Computed values

gas-phase reaction W(NH$_{2}$)$_{3}$F$_{3}$ + NH$_{3}$ → W(NH$_{2}$)$_{4}$F$_{2}$ + HF by ωB97M-V//ωB97X-D3(BJ) (remark: this method missed its lab check on transition metals' reaction enthalpies) → ΔH of reaction at 298 K 84.6 kJ mol⁻¹, Δ$_{r}$G(100 °C, 1 bar) 85.8 kJ mol⁻¹, Δ$_{r}$G(200 °C, 1 bar) 86.1 kJ mol⁻¹, Δ$_{r}$G(300 °C, 1 bar) 86.1 kJ mol⁻¹, Δ$_{r}$G(400 °C, 1 bar) 86.0 kJ mol⁻¹
the gas-phase silylation SiBr4 + SiH2Cl2 → SiHCl2SiBr3 + HBr by ωB97M-V//ωB97X-D3(BJ) (remark: not checked against measurements) → ΔH of reaction at 298 K 80.9 kJ mol⁻¹, Δ$_{r}$G(100 °C, 1 bar) 82.1 kJ mol⁻¹, Δ$_{r}$G(200 °C, 1 bar) 83.2 kJ mol⁻¹, Δ$_{r}$G(300 °C, 1 bar) 84.4 kJ mol⁻¹, Δ$_{r}$G(400 °C, 1 bar) 85.6 kJ mol⁻¹
the gas-phase protolysis SiCl(CH3)3 + CH3CH2OH → SiCl(CH3)2(OCH2CH3) + CH4 by r²SCAN-D4//ωB97X-D3(BJ) → ΔH of reaction at 298 K -114.9 kJ mol⁻¹
gas-phase abstraction Nb((CH3)3CN)(N(CH3)2)3 + OH → Nb(CH3C(CH2)(CH3)N)(N(CH3)2)3 + H2O by ωB97M-V//ωB97X-D3(BJ) (remark: this method missed its lab check on transition metals' reaction enthalpies) → ΔH of reaction at 298 K -55.5 kJ mol⁻¹, Δ$_{r}$G(100 °C, 1 bar) -67.4 kJ mol⁻¹, Δ$_{r}$G(200 °C, 1 bar) -70.4 kJ mol⁻¹, Δ$_{r}$G(300 °C, 1 bar) -73.4 kJ mol⁻¹, Δ$_{r}$G(400 °C, 1 bar) -76.5 kJ mol⁻¹
gas-phase formation of TiH$_{3}$I and AlH$_{2}$I from TiH$_{2}$I$_{2}$ and AlH$_{3}$ via ligand exchange by r²SCAN-D4//ωB97X-D3(BJ) (remark: not checked against measurements) → ΔH of reaction at 298 K 52.1 kJ mol⁻¹
gas-phase reaction Al(C$_{2}$H$_{5}$)$_{2}$I + HI → Al(C$_{2}$H$_{5}$)I$_{2}$ + C$_{2}$H$_{6}$ by ωB97M-V//ωB97X-D3(BJ) → ΔH of reaction at 298 K -149.6 kJ mol⁻¹, Δ$_{r}$G(100 °C, 1 bar) -152.4 kJ mol⁻¹, Δ$_{r}$G(200 °C, 1 bar) -153.1 kJ mol⁻¹, Δ$_{r}$G(300 °C, 1 bar) -153.6 kJ mol⁻¹, Δ$_{r}$G(400 °C, 1 bar) -153.9 kJ mol⁻¹
the gas-phase ligand exchange MnCp2 + Al(CH3)3 → Mn(CH3)Cp + Al(CH3)2Cp by PW6B95-D3(BJ)//ωB97X-D3(BJ) (remark: not checked against measurements; a ground state's spin is unsure) → ΔH of reaction at 298 K 52.6 kJ mol⁻¹
insertion reaction RhCl(PF3)2 + SiCl2 → Rh(SiCl3)(PF3)2 in the gas phase by r²SCAN-D4//ωB97X-D3(BJ) (remark: the same calculation in ωB97M-V missed its lab check on transition metals' reaction enthalpies; the bond is only partly broken in the product) → ΔH of reaction at 298 K -235.0 kJ mol⁻¹
gas-phase formation of SiH(CH$_{2}$CH$_{3}$)$_{3}$ and Zn(C$_{2}$H$_{5}$)(CH$_{3}$) from SiH(CH$_{2}$CH$_{3}$)$_{2}$(CH$_{3}$) and Zn(C$_{2}$H$_{5}$)$_{2}$ via ligand exchange by CCSD(T)//ωB97X-D3(BJ) (remark: not checked against measurements) → ΔH of reaction at 298 K -8.2 kJ mol⁻¹
reaction of YCl$_{3}$ with Si$_{2}$Cl$_{6}$ to form Y(SiCl$_{3}$)Cl$_{2}$ and SiCl$_{4}$ in the gas phase by PBE0-D3(BJ)//ωB97X-D3(BJ) (remark: not checked against measurements; a species has a lower isomer; an atom bridges the metal and another atom in the product) → ΔH of reaction at 298 K 62.0 kJ mol⁻¹
gas-phase formation of WH$_{3}$(O)Cl and BH$_{2}$Cl from WH$_{2}$(O)Cl$_{2}$ and BH$_{3}$ via ligand exchange by CCSD(T)//ωB97X-D3(BJ) (remark: not checked against measurements) → ΔH of reaction at 298 K 1.9 kJ mol⁻¹
gas-phase addition Mo((CH3)3CN)2Cl2 + NH3 → Mo((CH3)3CNH)((CH3)3CN)(NH2)Cl2 by PW6B95-D3(BJ)//ωB97X-D3(BJ) (remark: not checked against measurements) → ΔH of reaction at 298 K -22.3 kJ mol⁻¹
the gas-phase oxidative addition Ru(CO)3 + HF → RuHF(CO)3 by PW6B95-D3(BJ)//ωB97X-D3(BJ) (remark: the same calculation in ωB97M-V missed its lab check on transition metals' reaction enthalpies) → ΔH of reaction at 298 K -132.5 kJ mol⁻¹
insertion reaction MoOCl$_{4}$ + SiHCl → MoO(SiHCl$_{2}$)Cl$_{3}$ in the gas phase by ωB97M-V//ωB97X-D3(BJ) (remark: this method missed its lab check on transition metals' reaction enthalpies) → ΔH of reaction at 298 K -262.3 kJ mol⁻¹, Δ$_{r}$G(100 °C, 1 bar) -201.8 kJ mol⁻¹, Δ$_{r}$G(200 °C, 1 bar) -184.8 kJ mol⁻¹, Δ$_{r}$G(300 °C, 1 bar) -167.9 kJ mol⁻¹, Δ$_{r}$G(400 °C, 1 bar) -151.0 kJ mol⁻¹
gas-phase reaction Pt(NH$_{2}$)$_{2}$F$_{4}$ + NH$_{3}$ → Pt(NH$_{2}$)$_{3}$F$_{3}$ + HF by ωB97M-V//ωB97X-D3(BJ) (remark: this method missed its lab check on transition metals' reaction enthalpies; spin-contaminated; a species has a lower, rearranged form) → ΔH of reaction at 298 K -33.1 kJ mol⁻¹, Δ$_{r}$G(100 °C, 1 bar) -28.7 kJ mol⁻¹, Δ$_{r}$G(200 °C, 1 bar) -27.4 kJ mol⁻¹, Δ$_{r}$G(300 °C, 1 bar) -26.2 kJ mol⁻¹, Δ$_{r}$G(400 °C, 1 bar) -25.1 kJ mol⁻¹
gas-phase protolysis WH2Cp2 + CH3SH → WH2(CH3S)Cp + CpH by ωB97M-V//ωB97X-D3(BJ) (remark: this method missed its lab check on transition metals' reaction enthalpies) → ΔH of reaction at 298 K 157.6 kJ mol⁻¹, Δ$_{r}$G(100 °C, 1 bar) 148.5 kJ mol⁻¹, Δ$_{r}$G(200 °C, 1 bar) 146.1 kJ mol⁻¹, Δ$_{r}$G(300 °C, 1 bar) 143.7 kJ mol⁻¹, Δ$_{r}$G(400 °C, 1 bar) 141.3 kJ mol⁻¹